Pd adatom on free-standing monolayer InSe by r2SCAN+rVV10 (remark: not checked against measurements) -> binding energy of the free neutral atom to the sheet (positive if bound) 3.15 eV
reaction Rh(CH2CHCHCH2)(Cp)* → Rh(cyclo[CCHCHCHCH])(CH2CHCHCH2)* + H* on Rh(111) by harmonic transition-state theory on r2SCAN+rVV10//rev-vdW-DF2 (remark: the same calculation in rev-vdW-DF2 missed its lab check on barriers; the slab's lower magnetic state isn't used) -> log10 of the forward rate constant in s⁻¹ (200 °C) 7.9, log10 of the forward rate constant in s⁻¹ (300 °C) 8.7, log10 of the forward rate constant in s⁻¹ (400 °C) 9.3, log10 of the backward rate constant in s⁻¹ (300 °C, per site at unit coverages) -0.6, log10 of the reaction probability per collision from the gas (300 °C) 0.0
gaseous VO(OMe)3, name: trimethoxooxovanadium by ωB97X-D3(BJ) -> zero-point energy 3.552 eV
monoclinic HfO2, Ir replacing Hf (Ir_Hf), μ_tot(q = 0) = 1 μB, μ_tot(q = -1) = 0 μB by HISS (remark: such barriers missed their lab check, and real ones can be far lower) -> classical capture barrier from the configuration-coordinate curves (electron capture at charge 0) 1.75 eV, Marcus capture barrier (electron capture at charge 0) 1.77 eV